First-principles data

At the r²SCAN level, tetragonal MgNiRh4Ga2 [P4/mmm, tetragonal] shows a ΔEf of -0.6 eV per atom.
At the r²SCAN level, Dy8CoGa3 [P63mc] shows a ΔEf of -0.5 eV per atom.